DFT results

TaN in P-62m, Co migration by the interstitial mechanism; HSE06 on r2SCAN geometries (remark: not checked against measurements; a hybrid on so coarse a k-mesh is unreliable in a metal); energy barrier for migration parallel to [001] 1.79 eV
diffusion of the pair of substitutional S and a vacancy on Si sites in bulk tetragonal MoSi2; r2SCAN+rVV10 (remark: the same calculation in r2SCAN missed its lab check); migration energy 1.17 eV
Mo3Si in #223, K diffusing by the vacancy mechanism, Mo-site substitutional–vacancy pair, vacancy also on the Mo site; PBEsol on r2SCAN geometries (remark: not checked against measurements; activation energies built on it missed their lab check); energy barrier for migration parallel to [010] 4.22 eV; upper-bound activation energy for migration in three dimensions 4.65 eV; peak energy of the highest impurity–vacancy exchange step, measured from the most strongly bound impurity–vacancy pair 4.22 eV
diffusion of the substitutional Mg–Ru-vacancy pair along the Σ3 (112)[1-10] STGB of CsCl-type RuAl; DFT-r2SCAN (remark: not checked against measurements); migration activation energy E_a,m parallel to [1-10] 2.63 eV; migration activation energy E_a,m parallel to [11-1] 3.71 eV; lowest-direction migration energy relative to bulk 0.29 eV; migration barrier in the easiest direction minus the bulk's, plus the segregation energy -0.66 eV
Ti2AlC in #194, vanadium diffusing by the vacancy mechanism, begun from V on an Al site and an Al vacancy, lowest pair configuration with V relocated to an Ti site; DFT-r2SCAN (remark: not checked against measurements; an upper bound; activation energies built on it missed their lab check); migration barrier within the (001) plane 0.92 eV; peak energy of the highest impurity–vacancy exchange step, measured from the most strongly bound impurity–vacancy pair 0.81 eV
diffusion of the pair of substitutional Ti and a vacancy on Rh sites along the Σ3 (112)[1-10] symmetric tilt grain boundary in CsCl-type RhAl; DFT-PBEsol (remark: not checked against measurements; a path might leave an antisite behind); migration activation energy E_a,m parallel to [1-10] 3.07 eV
Au in #225, Si diffusing by the vacancy mechanism, Au-site substitutional–vacancy pair, vacancy also on the Au site; optB86b-vdW on r2SCAN geometries (remark: not checked against measurements; too small to resolve in some methods); 3D migration barrier 0.00 eV
diffusion of the pair of substitutional S and a vacancy on Al sites along the Σ3 (111)[1-10] symmetric tilt grain boundary in CsCl-type NiAl; DFT-PBEsol (remark: not checked against measurements; the defect's lowest form includes an antisite, and might come apart; a path might leave an antisite behind; may depend on the cell's width; a lower path may exist); migration activation energy E_a,m parallel to [1-10] 1.69 eV; migration activation energy E_a,m parallel to [11-2] 1.69 eV; lowest-direction migration energy relative to bulk -0.49 eV; migration barrier in the easiest direction minus the bulk's, plus the segregation energy -0.94 eV